DFT results

Formula & Symmetry & Theory & Result \\
\hline
ZnNi₁₀P₃ & #164 & r²SCAN & mean Bader charge on nickel atoms 0.08 e; mean Bader charge on zinc atoms 0.36 e; mean Bader charge on phosphorus atoms -0.39 e \\
BaBi₆O₂₀As₄ & #2 & r²SCAN & mean Bader charge on barium atoms 1.64 e; mean Bader charge on bismuth atoms 2.04 e; mean Bader charge on arsenic atoms 2.80 e; mean Bader charge on oxygen atoms -1.25 e \\
UCuCsTe₃ & #63 & r²SCAN+rVV10 & mean Bader charge on cesium atoms 0.78 e; mean Bader charge on copper atoms 0.17 e; mean Bader charge on uranium atoms 1.77 e; mean Bader charge on tellurium atoms -0.90 e \\
NiBa₃C₄ & #12 & r²SCAN & mean Bader charge on barium atoms 1.26 e; mean Bader charge on nickel atoms -0.20 e; mean Bader charge on carbon atoms -0.90 e \\
In₂S₅ & #9 & r²SCAN+rVV10 & mean Bader charge on indium atoms 1.33 e; mean Bader charge on sulfur atoms -0.53 e \\
Ca2In2Ga & C2/m & r²SCAN & mean Bader charge on calcium atoms 1.35 e; mean Bader charge on indium atoms -0.93 e; mean Bader charge on gallium atoms -0.85 e \\
ZnAgIrMg & #216 & r²SCAN & mean Bader charge on magnesium atoms 1.61 e; mean Bader charge on iridium atoms -1.57 e; mean Bader charge on silver atoms -0.42 e; mean Bader charge on zinc atoms 0.39 e \\
Sc2Mn2GeSiC & Cm & r²SCAN & mean Bader charge on scandium atoms 1.64 e; mean Bader charge on manganese atoms 0.34 e; mean Bader charge on germanium atoms -1.22 e; mean Bader charge on silicon atoms -0.96 e; mean Bader charge on carbon atoms -1.78 e \\